Simulation summary

Calculations on the etch step (*O)(*Si)(*SiCl)SiCl + HCl(g) → (*Si)(*SiCl)SiCl2···*OH (HCl adding across the Si-O back bond; O inserted in one of its back bonds) on Si(100)-(2×1):Cl with one Cl per dimer atom (1.18 nm² cell) with HSE06-D3(BJ)//r2SCAN+rVV10 with a CCSD(T) cluster correction (remark: r2SCAN+rVV10 missed its lab check on barriers) yield an activation barrier (from the adsorbed state) of 1.46 eV, a transition-state energy (relative to the separated reactants) of 1.32 eV, a reverse barrier of 0.04 eV and an overall barrier (largest rise from any state to a later one) of 1.46 eV. Calculations on the reaction [C5H13O2Si]* + Ru(PhEt)(Et-chd) → [C5H13O2Si]Ru(PhEt)* + Et-chd (Ru(PhEt)(Et-chd) = (1-ethyl-1,4-cyclohexadiene)(ethylbenzene)ruthenium) at a full inhibitor layer of trimethoxy(propyl)silane (bound by Si(nPr)(OMe)3 + H* → SiC5H13O2* + CH4O; 2.8 per nm²) on amorphous SiO2 with 4.1 OH per nm² (1.45 nm² cell) with HSE06-D3(BJ)//r2SCAN+rVV10 (remark: not checked against measurements; crowded by its periodic images; from a constrained structure, not a true saddle; one patch of a glass that a learned potential made; the constraint may raise the top; the slab has a lower form; the true top may be higher) yield an activation barrier (from the adsorbed state) of 3.00 eV.